Task: estimate the r2SCAN+rVV10 result for a free-standing GeO₂(110) thin film (rutile, P42/mnm, 4 cation layers) (2×1 cell, with 1 × (O added as a peroxide) on each face per 36 Å² cell) (remark: not checked against measurements).
Answer: average net cation charge from Bader analysis in cation layer 1 from the surface, mean of both surfaces 2.50 e and average net cation charge from Bader analysis in cation layer 2 from the surface, mean of both surfaces 2.58 e

Task: estimate the r2SCAN+rVV10 result for a freestanding HfO₂ thin film with (111) orientation and 5 cation layers derived from the R3 bulk structure (indexed on a 5.1 × 5.1 × 5.1 Å cell, with 2 × (O replaced by NH) on each face per 44 Å² cell, faces named by its polarization as cut) (remark: not checked against measurements; the film left that phase as it relaxed, and what it became depends on the search).
Answer: ⟨q_Bader⟩ of cations in cation layer 1 (numbered from the surface that P points to) 2.62 e, ⟨q_Bader⟩ of cations in cation layer 2 (numbered from the surface that P points to) 2.68 e, ⟨q_Bader⟩ of cations in cation layer 3 (numbered from the surface that P points to) 2.68 e, ⟨q_Bader⟩ of cations in cation layer 4 (numbered from the surface that P points to) 2.68 e and ⟨q_Bader⟩ of cations in cation layer 5 (numbered from the surface that P points to) 2.62 e

Task: estimate the r2SCAN+rVV10 result for a free-standing (001) film of 6 cation layers cut from antipolar orthorhombic (Pbca) Hf0.5Zr0.5O2 (indexed on a 10.0 × 5.2 × 5.1 Å cell, Hf and Zr in alternate planes, with 2 × (O replaced by 2 F) on each face per 53 Å² cell) (remark: not checked against measurements).
Answer: average net cation charge from Bader analysis in cation layer 1 from the surface, mean of both surfaces 2.68 e, average net cation charge from Bader analysis in cation layer 2 from the surface, mean of both surfaces 2.67 e and average net cation charge from Bader analysis in cation layer 3 from the surface, mean of both surfaces 2.67 e

Q: What does r2SCAN+rVV10 give for a free-standing (0001) film of hexagonal La₂O₃, space group P-3m1, 4 cation layers thick (indexed on a 3.9 × 3.9 × 6.1 Å cell, 2×2 cell, with 2 × (O added as a peroxide) on each face per 53 Å² cell) (remark: not checked against measurements)?
A: The average net cation charge from Bader analysis in cation layer 1 from the surface, mean of both surfaces is 2.10 e and the average net cation charge from Bader analysis in cation layer 2 from the surface, mean of both surfaces is 2.10 e.